crystal, symmetry, system, functional, remark, electron affinity [eV]
ZrTiSnS6, -, "Br(S) center (site 1 of 2) in a sheet, site fraction 1/24", HSEsol, -, 5.70
La3AuS6(1 1 0) slab, P-1, t_film = 7.1 Å, DFT (PBEsol), -, 4.40
MoSeTe, -, "P substituting for Te in a sheet, 1 in 12", r2SCAN+D3(BJ), doubtful, 4.85
Ag2PdF4(0 1 0) slab, P21/c, t_film = 13.1 Å, DFT (r2SCAN), -, 4.66
AgOF(0 1 0) slab, C2/m, t_film = 4.8 Å, DFT (LDA), -, 5.84
Mg2Zn2S3Te(0 1 0) slab, Cm, t_film = 4.0 Å, HSE12, -, 2.68
SrCaNCl(11-20) slab, R3m, t_film = 7.5 Å, DFT (r2SCAN), -, 1.31
cubic diamond (carbon), -, "(1 1 1) face, H-passivated thin film, t = 8.2 Å", SCAN, -, 0.47
Ge3O4(0 1 0) slab, Pbam, t_film = 16.7 Å, DFT (r2SCAN), -, 3.85
wurtzite-derived Mg2SbN3(1 0 0) slab, -, t_film = 15.4 Å, hybrid DFT (HSE06), -, 2.83
TiSnS4(1 1 0) slab, Imma, t_film = 5.0 Å, revTPSS, -, 5.07
Pt3Se4Te2, -, "Bi(Pt) center (next to 3 Se and 3 Te) in a sheet, site fraction 1/9", DFT (r2SCAN), doubtful, 4.75